## NaO₂H (Cm)
hybrid DFT (HSE06) results
net spin moment: 0.00 μB/atom

## CaTlI₃ (Cmcm)
r2SCAN+rVV10 results
net spin moment: 0.00 μB/atom

## NaLiBe2F6 (C2/c)
r2SCAN+rVV10 results
net spin moment: 0.00 μB/atom

## UWB2 (Pnma)
DFT (r2SCAN) results
net spin moment: 0.00 μB/atom

## ScBe₃AgS₅ (R3m)
DFT (r2SCAN) results
net spin moment: 0.00 μB/atom

## PbS (Immm)
DFT (r2SCAN) results
net spin moment: 0.00 μB/atom

## hexagonal Ni₂P
DFT (r2SCAN) results
net spin moment: 0.00 μB/atom

## AcOBr (P4/nmm)
r2SCAN+rVV10 results
net spin moment: 0.00 μB/atom